Simulation summary

fluorinated m-HfO2(-111) slab with 18.3 F atoms per nm² of surface, surface F atom (bonded to Hf, and to In of the adsorbate; 0.1 Å above the adsorbate-free surface's top heavy atom; one of 2 alike) beside reacted InMe3 (split into C2H6In (on F) and CH3 (on Hf)), surface coverage 0.76 nm⁻²; r²SCAN on r²SCAN+rVV10 geometries (remark: the surface is metastable, as it has a lower form; other products may be lower); Bader charge of F (ground state) -0.73 e; Bader charge of F (with the core hole, counting its charge) 0.00 e; range of the initial-state F 1s shifts over the like atoms (highest less lowest) 0.11 eV
α-cristobalite SiO2(101) with 4.9 single silanols per nm², F atom (bonded to Si of the surface) of reacted PF5 (split into F4HOP (with OH from the slab, with no bond to the surface) and F (on Si)), coverage 0.61 per nm²; r²SCAN on r²SCAN+rVV10 geometries (remark: other products may be lower); Bader charge of F (ground state) -0.84 e; Bader charge of F (with the core hole, counting its charge) -0.01 e; adsorbate's gain of Bader electrons with the core hole (which overstates the charge transfer) 0.14
hydroxylated α-Al2O3(0001), with 15.3 bridging OH per nm², F atom (in C5HF6O2, which has no bond to the surface; bonded to C; one of 6 alike) of reacted hexafluoroacetylacetone (enol) (split into C5HF6O2 (with no bond to the surface) and H (on O)), coverage 0.73 per nm²; r²SCAN on r²SCAN+rVV10 geometries (remark: other products may be lower); Bader charge of F (ground state) -0.67 e; Bader charge of F (with the core hole, counting its charge) 0.07 e; adsorbate's gain of Bader electrons with the core hole (which overstates the charge transfer) 0.05; range of the initial-state F 1s shifts over the like atoms (highest less lowest) 0.21 eV